First-principles data

compound  case  theory  remark  result
Si(100)-(2×1), with one H on each dimer atom  etch step (*Si)2(*SiH)SiH + HCl(g) → (*Si)(*SiH)SiHCl + *SiH (HCl breaking the Si-Si back bond; doped with P; P in place of a subsurface Si, two bonds from the site), 1.18 nm² cell  HSE06-D3(BJ)//r2SCAN+rVV10  r2SCAN+rVV10 missed its lab check on barriers; a state is metallic, and so sensitive to the k-mesh; for very heavy doping, and the dopant's effect is uncertain by about 0.1 eV; its electronic state is in doubt; other bonds change too  intrinsic activation barrier (referenced to the adsorbed reactants) 1.45 eV; transition-state energy minus the sum of the isolated reactant energies 1.21 eV; reverse barrier from an intermediate 0.90 eV; overall activation barrier ΔE‡ (largest uphill difference between any state and a subsequent one) 1.45 eV
amorphous SiO2 with a surface OH density of 4.1 nm⁻²  reaction O-H* + O-Si(OH)3* → (O)2Si(OH)2* + H2O (condensation; following O-H* + SiCl4 → O-SiCl3* + HCl and then O-SiCl3* + H2O → O-SiCl2(OH)* + HCl and then O-SiCl2(OH)* + H2O → O-SiCl(OH)2* + HCl and then O-SiCl(OH)2* + H2O → O-Si(OH)3* + HCl; the grafted Si is bonded to one O of the surface), 1.45 nm² cell  r2SCAN+rVV10  not checked against measurements; one patch of a glass that a learned potential made  reaction barrier 1.05 eV; reverse activation energy relative to the adsorbed products 0.78 eV
hydroxylated monoclinic HfO2(001), with 7.6 bridging OH per nm²  reaction O-H* + MgCp2 → O-Mg(C5H5)* + CpH (first ligand exchange), 1.06 nm² cell  rev-vdW-DF2//r2SCAN+rVV10  r2SCAN+rVV10 missed its lab check on barriers; a higher saddle may lie on the way  transition-state energy relative to the adsorbed state 0.25 eV; ΔE‡ measured from the infinitely separated reactants -0.68 eV; reverse activation energy from the adsorbed products 0.78 eV
(2×1) Ge(100) with one bromine atom chemisorbed on each atom of the surface dimers  etch step (*Ge)2(*GeBr)GeBr + HF(g) → (*Ge)2(*GeBr)GeF + HBr(g) (HF replacing Br), 1.28 nm² cell  HSE06-D3(BJ)//r2SCAN+rVV10 with a CCSD(T) cluster correction  r2SCAN+rVV10 missed its lab check on barriers  intrinsic activation barrier (referenced to the adsorbed reactants) 1.44 eV; transition-state energy minus the sum of the isolated reactant energies 1.30 eV; reverse activation energy relative to the adsorbed products 0.88 eV; ΔE_overall (maximum of later-state minus earlier-state energy, incl. desorption) 1.44 eV